DFT results

an optimally tuned hybrid (PBE-based) run on calcium plumbate (Pbam) finished: tuned fraction of short-range exact exchange = 20.3 %, mean-square spread of the Wannier orbital chosen for optimal tuning = 1.11 Å²
r2SCANh run on Al8As7N (F-43m) finished: magnetic moment per atom = 0.00 μB per atom
DFT-HSE06 run on Cu2HgSnTe2S2 (P1) finished: theoretical electronic band gap = 0.56 eV
r2SCAN+rVV10 run on Na2Ga7Ge (P-4m2) finished: magnetic moment per atom = 0.00 μB per atom
r2SCAN+rVV10 run on In3AsP2 (Cc) finished: density ρ = 5.06 g/cm^3, formation energy with respect to competing phases = 2 meV/atom, energy of cohesion = 3.37 eV/atom
r2SCAN+rVV10 run on K2MgF4 (I4/mmm) finished: magnetic moment per atom = 0.00 μB per atom
DFT-r2SCAN run on α-Sr2VO4 finished: equilibrium crystal shape (ECS) elongation = 1, flatness of the minimum-surface-energy crystal shape = 1.272, average surface energy of the equilibrium crystal shape = 0.94 J m-2, formation energy of a 5 nm nanoparticle = -2.942 eV/atom, equilibrium crystal shape (ECS) sphericity Ψ = 0.91
DFT-r2SCAN run on La31V (P4/mmm) finished: site magnetic moment (max.) = 3.49 μ_B, magnetization = 0.00 T, magnitude of the spin polarisation P at the Fermi energy = 0.00 %, energetic preference for ferromagnetism over the lowest-lying alternative ordering = -515 meV per magnetic atom
r2SCAN+rVV10 run on LiSiF5 (C2/c) finished: mean atomic volume = 10.4 Å³/atom
DFT-r2SCAN run on WC-type ruthenium monoboride, dilute solid solution of iron finished: solution energy of Fe relative to its pure element = 0.80 eV, heat of solution of iron at its solubility limit = 0.98 eV, ΔV per Fe atom = -3.1 Å^3
the study of adsorption in HSE06 (starting from r2SCAN's structures) run on Ag3Au3In(0001) slab (P6_3/m) finished: hydrogen adsorption energy calculated with the HSE06 hybrid functional = 0.12 eV, chlorine adsorption energy calculated with the HSE06 hybrid functional = -0.40 eV, E_ads(H) − E_ads(Cl) (HSE06) = 0.52 eV
r2SCAN+rVV10 run on witherite (BaCO3) (Pnma) finished: density ρ = 4.40 g/cm^3, formation energy with respect to competing phases = -390 meV/atom, energy of cohesion = 6.19 eV/atom [lab value: density = 4.29 g/cm³ (witherite)]
DFT-HSE06 run on defect chalcopyrite zinc gallium telluride finished: theoretical electronic band gap = 1.82 eV [lab value: band gap = 1.35 eV (defect chalcopyrite, 298 K)]
DFT-r2SCAN run on ordered LiBr0.5Cl0.5 (R-3m) finished: mean atomic volume = 18.6 Å³/atom
DFT-r2SCAN run on Ca2CeO4 (Pbam) finished: magnetic moment per atom = 0.00 μB per atom
RPBE run on Ni2Zn3Ge(100) slab (Fd-3m) finished: OH adsorption energy (RPBE) = -0.28 eV, Cl adsorption energy (RPBE) = -1.00 eV, RPBE adsorption energy of Cl relative to that of OH = -0.717 eV
DFT-r2SCAN run on ScNi2Si2(112) slab (I4/mmm), spin-unpolarized finished: γ_surf = 1.87 J m-2
DFT-HSE06 run on BiSc3S6 (C2/c) finished: theoretical electronic band gap = 2.50 eV
DFT-HSE06 run on DyCuOSe (P4/nmm) finished: mean atomic volume = 16.4 Å³/atom
DFT-r2SCAN run on MnNiAs(111) slab (Pnma) finished: γ_surf = 1.05 J m-2
DFT-r2SCAN run on BaSrGaTaO6 (F-43m) finished: bulk modulus K = 178 GPa
a fit to the RPA's screening (on r2SCAN's bands) run on ordered ZnSe0.8S0.2 (R3m) finished: range-separation parameter = 1.23 Å⁻¹
DFT-r2SCAN run on Hf2Nb3Si4 (P2_1/c) finished: E_f = -0.86 eV/atom
r2SCAN+rVV10 run on In6Se3S2 (R-3m) finished: density ρ = 5.94 g/cm^3, formation energy with respect to competing phases = 82 meV/atom, energy of cohesion = 3.27 eV/atom, DOS at EF = 0.19 per eV per atom